Simulation summary

crystal, case, theory, length of the developing hydrogen–bromine bond [Å], Mayer bond order (MBO) of the H–Br bond being formed
saddle point for the gas-phase BBr2I + HI → BBrI2 + HBr protonolysis reaction, singlet path, ωB97X-D3(BJ), 1.71, 0.44